Simulation summary

NiSi₃P₄ (space group I-42m) | r2SCAN | magnetic moment: 0.0 μ_B/atom